Simulation summary

- TiNi5 (F-43m): MACE-MPA-0 (machine-learned potential) E_form -0.22 eV/atom
- AuNiBi2 (P-3m1): MACE-MPA-0 (machine-learned potential) E_form -0.07 eV/atom
- PtNi2 (I4/mmm): PET-OMat-S (machine-learned potential) E_form -0.04 eV/atom
- CuAsCl4 (C2/m): DFT (LDA) E_form -0.71 eV/atom
- GaP (P-6m2): DFT-r2SCAN (remark: doubtful: it includes the strain energy of another functional's geometry) E_form 0.15 eV/atom [experiment: GaP (sphalerite, F-43m): formation enthalpy -24.4 kcal/mol, or -0.529 eV/atom (298 K, dissociation pressure)]
- Pb2ZrSnO6 (P4/mmm): DFT-PBE (remark: doubtful: it includes the strain energy of another functional's geometry) E_form -1.94 eV/atom
- Ti2CrB2 (P4/mbm): DFT-PBE E_form -0.66 eV/atom
- PdIrGe (P4/nmm): DFT-PBE E_form -0.24 eV/atom
- La2Au4AgPb (R-3m): LAK (remark: doubtful: it includes the strain energy of another functional's geometry) E_form -0.69 eV/atom
- In4GaAl2P7 (R3m): PBE+D2 (remark: doubtful: it includes the strain energy of another functional's geometry) E_form -0.22 eV/atom
- In4Te2SeS (P3m1): PET-OMAD-S+D3(BJ) (machine-learned potential) E_form -0.33 eV/atom
- LiScO2 (I41/amd): MACE-MPA-0+D3(BJ) (machine-learned potential) E_form -3.24 eV/atom
- Pb2TiHfO6 (Amm2): TPSS (remark: doubtful: it includes the strain energy of another functional's geometry) E_form -2.50 eV/atom
- Zn4CBr4 (I4/mmm): DFT-PBE E_form 0.02 eV/atom
- HfMoTiN3 (Imm2): PBE+rVV10L (remark: doubtful: it includes the strain energy of another functional's geometry) E_form -1.34 eV/atom
- SnGe2Se3 (P-3m1): PET-MAD-S 1.6 (machine-learned potential) E_form -0.22 eV/atom